Calculated properties

## thermal ALD of CuAl2 on Al/Cu-terminated θ-CuAl2(101) from Cu(hfac)2, then AlCl3, then H2, doses: 10 Pa for 2 s then 100 Pa for 10 s then 100 Pa for 10 s, with 5 s purges, hfac: hexafluoroacetylacetonate
a mean-field microkinetic model on rev-vdW-DF2 (worse than guessing on published processes) results
remark: this model missed its lab check; the precursor already loosens a ligand as it lands; the model has no sink for the precursor's carbon, so any that stays limits growth; saturation is unsure, as dense layers rebuild the surface; no growth of CuAl2, with solid AlF3 favoured; that may be false, as this functional puts deposition too far uphill
net GPC (Al, 100 °C): 0.00 atoms/nm²
net GPC (Cu, 100 °C): 0.00 atoms/nm²

## (111)-oriented polar orthorhombic HfO2 (space group Pca2_1) between short-circuited (0001)-oriented ruthenium electrodes, 6 cation planes thick, hcp Ru strained to fit the film, abrupt single-domain model, polarization counted from cubic fluorite, with 1 O added for each outermost cation at its top interface, at the top electrode
TASK on r2SCAN+rVV10 geometries results
remark: the same calculation in r2SCAN+rVV10 missed its lab check; includes any change in the interface's bonding
ΔΦB for electrons (P away from electrode − P toward electrode): -0.02 eV

## near-interface N-Si2 dangling bond in the Si2N2O/Si(001) system, 0.9 Å into the amorphous Si2N2O from interface 1, total charge +1, reaction: N-H → bare N + H in a nearby bond
HISS results
remark: one path at one site in one model; the atom ends bonded to another, not bare; an end point may not be fully relaxed; not checked against measurements
activation energy of the reverse reaction: 0.72 eV

## the reaction Co(acac)3* → Co(acac)2* + acac* on Co(0001), acac: acetylacetonate
harmonic transition-state theory on RPBE//rev-vdW-DF2 results
remark: close to its periodic image, so may depend on the cell's size; it probably has a faster way to split; no saddle, and the path may rise further; the reactant is unbound in this method, so this means little
log10 of the forward rate constant in s⁻¹ at 200 °C: 11.2
log10 of the forward rate constant in s⁻¹ at 300 °C: 11.5
log10 of the forward rate constant in s⁻¹ at 400 °C: 11.7

## tetragonal MgF2, Ru in an interstitial position (Ru_i)
r²SCAN results
remark: the spin is unsure; a lower state may be missing
number of unpaired spins in charge state +4: 2
number of unpaired spins in charge state +3: 1
number of unpaired spins in charge state +2: 0.0
number of unpaired spins in charge state +1: 1
number of unpaired spins in charge state 0: 2
number of unpaired spins in charge state -1: 1

## Al2O3 on GaN(0001), Al atom (bonded to 4 O at 1.76 to 1.86 Å; 2.1 Å from the defect's centre; 2.2 Å into the amorphous Al2O3 from the interface at the Ga face (0001) of GaN) at an O vacancy with added 2 H (charge +2; 0.9 Å into the amorphous Al2O3 from the interface at the Ga face (0001) of GaN) in a stack
PBEsol ΔSCF on HSE06 geometries results
remark: atoms' shifts narrowly missed their lab check; one small model of the interface; the glass has partly ordered; the frozen core made Al's shifts 12% off in test molecules
change in the same atom's Al 2p binding energy on introducing the defect: 1.42 eV
Al 2p core-level shift in the initial-state approximation, with respect to the same atom in the absence of the defect: 1.49 eV
final-state term of ΔEB(Al 2p) relative to the same atom in the defect-free model: -0.07 eV

## Cu_Ga near the a-Al2O3/a-InGaZnO4 interface, distance to interface 2 = 0.5 Å, in a-InGaZnO4, O coordination number 5
HISS results
remark: one site in one model
(0/-1) charge transition level above the VBM of amorphous InGaZnO4: 1.56 eV

## α-cristobalite SiO2(101) with 4.9 single silanols per nm², band of the Si-O stretch of O bonded to Si and Y (the higher in wavenumber of 2 such; one mode per cell) at the reacting site after the step Y-O-H* + HfCl4 → Y-O-HfCl3* + HCl (earlier: YCp3 binds at O-H and loses Cp as CpH, then H2O replaces the grafted group's Cp with OH, releasing CpH (twice)), 1.6 nm² cell
rev-vdW-DF2 results
remark: one OH had gained or lost an atom beforehand, which the equation doesn't show; the product may have lower forms
average bond length for the stretching mode: 1.595 Å

## single Mg adatom at a close-packed step on the Ta(110) surface
r2SCAN+rVV10 results
remark: this method missed its lab check on barriers; the program warned about an electronic state; the slab's magnetism may be an artefact
hop barrier on the terrace at the top of the step: 0.113 eV
EES (hopping), descent saddle relative to terrace saddle: 0.585 eV

## free-standing Hf0.5Zr0.5O2 slab (parent phase: monoclinic P21/c, orientation: (001), cation layers: 6), Hf and Zr in alternate planes, 2×1 cell, bare, doped with 1 N for O and 1 F for O per 53 Å² cell, dopants in the second cation layer at the face with the lower vacuum level before doping
one-shot HSE06 on r2SCAN+rVV10 orbitals and geometries results
remark: not checked against measurements; the k-mesh can miss a band edge
ionisation energy at the face with the higher vacuum level before doping: 8.62 eV
IE at the face with the lower vacuum level in the undoped film: 7.75 eV
electron affinity at the face with the higher pre-doping vacuum level: 3.66 eV
EA, face with the lower undoped vacuum level: 2.79 eV
calculated Eg (counting any surface states): 4.96 eV

## rutile TiO2, Mn dopant on a Ti site (Mn_Ti), net magnetization 3 μB (q = 0), 4 μB (q = -1)
r²SCAN results
remark: depends on the cell's size
mass-weighted lattice relaxation ΔQ between the 0 and -1 charge states: 1.95 amu^½ Å
largest atomic displacement between the 0 and -1 charge states: 0.13 Å

## HfO2 [Pca21], La on Hf's site next to N on O's site, charge +1, at a 3-fold site of O, C1 symmetry, local vibrational mode: the only one, mainly a stretch of O-N
r²SCAN results
remark: its lab check passed, but had no case like this
harmonic frequency: 1010 cm⁻¹
ν̃_harm (¹⁴N → ¹⁵N at the defect's N): 992 cm⁻¹
harmonic vibrational frequency with ¹⁸O substituted for ¹⁶O at an O site 1.39 Å from the defect N atom: 985 cm⁻¹

## bare, unpassivated NiSi(010) (space group No. 62, Pnma setting, b shortest), surface Si atom (bonded to 4 Ni and Si, and to O of the adsorbate; level with the adsorbate-free surface's top heavy atom) beside intact adsorbed tBuOH, coverage 0.89 × 10¹⁴ cm⁻²
r2SCAN+rVV10 results
remark: the thin slab distorts; the surface is metastable, as it has a lower form
smallest bond length d(Si–Ni): 2.23 Å
max. Si-Ni bond distance: 2.41 Å
d(Si–Si): 2.46 Å
Si–O(ads) bond length: 1.83 Å

## Al(CH3)ClF* → Al(CH3)Cl* + F* on Al/Ru-terminated RuAl(110)
RPBE//rev-vdW-DF2 results
remark: this method puts whole depositions too far uphill
reaction energy E_rxn, non-interacting separate adsorbates: 0.61 eV

## In-Ga-O in the amorphous phase (In:Ga at. ratio 1:1), O atom (bonded to 1 In and 2 Ga; 3.70 Å from the defect) at interstitial H (charge +1; as a hydroxyl; nearest metals Ga at 2.5 Å, In at 2.6 Å, In at 2.9 Å, Ga at 3.1 Å and Ga at 3.2 Å)
HSE06 on r2SCAN geometries results
remark: such values missed their lab check; a learned potential made the glass
nuclear quadrupole coupling constant C_Q of ¹⁷O: -6.20 MHz

## six-coordinate site of α-AlF3(01-12), ligand transfer F* + Al(CH3)3 → CH3* + AlF(CH3)2, which hands CH3 to a top Al atom (originally bonded to 6 F; already with 1 CH3 in place of as many F), simulation cell with a 1.92 nm² cross-section parallel to the surface
r2SCAN+rVV10 results
remark: not checked against measurements
binding energy of the reactant on the surface before reaction (negative if bound): -1.88 eV